{"formula": "GeO₂ (germania)", "sg": "Pm", "xc": "r²SCAN", "crystal density [g/cm3]": 5.61, "cohesive energy (E_coh) [eV atom⁻¹]": 4.93, "experimental value": "GeO2 (phase not stated): density = 4.28 g/cm³; GeO2 (tetragonal, P42/mnm): cohesive energy = 4.9919 eV per atom (0 K)"}
{"formula": "MgBeF4", "sg": "Cmcm", "xc": "r2SCAN+rVV10", "crystal density [g/cm3]": 2.92, "energy above the convex hull of competing phases [meV per atom]": 33, "cohesive energy (E_coh) [eV atom⁻¹]": 5.21}